Computed values

crystal & space group & case & method & remark & result \\
\hline
Zr2TiSnN4Cl4 & Fmm2, #42 & - & r2SCAN+rVV10 & - & bulk elastic modulus 44 GPa \\
MoGeSi & I4mm, #107 & - & optB88-vdW & - & density of states N(E) averaged over approximately E_F ± 0.2 eV 0.126 states/eV per atom \\
FeRu3 & P63/mmc, #194 & (0001) slab, 10.4 Å thick film & LDA & doubtful: it includes the strain energy of another functional's geometry & E_surf 3.25 J/m2 \\
YAuGe & P63mc, #186 & (11-20) slab, 4.5 Å thick film & SevenNet-0 (machine-learned potential) & - & E_surf 1.06 J/m2 \\
FeCoB2 & Pmc21, #26 & - & GGA-PBEsol & - & length of lattice vector a 3.006 Å; unit-cell parameter b 3.903 Å; lattice parameter c 5.191 Å; crystallographic density D_x 7.437 g/cm^3; mean nearest-neighbor separation 1.950 Å; shortest nearest-neighbor distance 1.822 Å \\
IrCoAl2 & P4/mmm, #123 & gallium substitutional on aluminum, 25% Ga doping & GGA-PBEsol & doubtful: the average over energy may be far from the value at the Fermi level itself, and can even change the other way & density of states N(E) averaged over approximately E_F ± 0.4 eV 0.343 states/eV per atom \\
SnSi3 & C2/m, #12 & (110) slab, H-terminated 11.6 Å slab & PBE0@PBE & - & E_vac − E_VBM 5.42 eV \\
Ba2SnPbZr4O12 & Amm2, #38 & - & HSE06 & - & theoretical E_gap 3.97 eV \\
In3P2Sb & Imm2, #44 & (010) slab, 12.9 Å thick film & GGA-PBEsol & - & E_surf 0.68 J/m2 \\
MgZnSSe & P3m1, #156 & - & GGA-PBE & - & average volume per atom 23.4 A^3/atom \\
delta-GaSe & P63mc & sheet, 3 layers & r2SCAN+D3(BJ) & - & harmonic mean of the directional hole effective masses 4.360 m0 \\
GaAlO3 & R3m, #160 & two-dimensional structure, layer count 1 & PBE+D3 & doubtful & electron affinity χ 6.86 eV \\
LiInO2 & R-3m, #166 & - & GGA-PBEsol & - & length of lattice vector a 3.175 Å; lattice parameter c 14.95 Å \\
GaAlN2 & Pmc21 & Si substituting for Ga, 1 in 8 & GGA-PBEsol & - & theoretical widest gap in the density of states around E_F 2.985 eV; theoretical occupied-unoccupied gap 0.000 eV \\
B3C6P2N & P1 & - & GGA-PBEsol & - & harmonic mean of the directional hole effective masses 0.374 m0; G_H 293.8 GPa; VRH-averaged elastic modulus E 660.8 GPa; maximum phonon frequency at Γ (simulation cell) 1114 cm⁻¹; energy of mixing ΔE_mix (reference states: BC2N and BC2P, both in space group Pmm2) 104.9 meV per atom \\
WMo3S8 & Pmm2 & Sc substituting for Mo (site 2 of 3), 1 in 6 & optB88-vdW & doubtful & net spin magnetization integrated over the cell 0.952 μB \\